Pb8RhTi15O39F (Cm) by r2SCANh → net magnetic moment 0.00 μB/atom
Sr2MgIn3 (Fmmm) by r2SCAN+rVV10 → net magnetic moment 0.00 μB/atom
Ti2(SO4)(OH)6 (C2/c) by r2SCAN meta-GGA → net magnetic moment 0.00 μB/atom
FeNi5Ge3 (P6_3/mcm) by r2SCAN meta-GGA → net magnetic moment 0.31 μB/atom
ZrSi2 (P6_222) by r2SCAN+rVV10 → net magnetic moment 0.00 μB/atom
BaGa2Te4 (I422) by r2SCAN+rVV10 → net magnetic moment 0.00 μB/atom
CaMgCd2S4 (Pc) by r2SCAN+rVV10 → net magnetic moment 0.00 μB/atom
YHf2B6 (P6/mmm) by r2SCAN meta-GGA → net magnetic moment 0.00 μB/atom
MgSnN2 (R-3m) by r2SCAN+rVV10 → net magnetic moment 0.00 μB/atom
GeS (P2_1/m) by r2SCAN+rVV10 → net magnetic moment 0.00 μB/atom
Tl2S (P31m) by r2SCAN meta-GGA → net magnetic moment 0.00 μB/atom
AgGaP2S6 (P-31c) by r2SCAN+rVV10 → net magnetic moment 0.00 μB/atom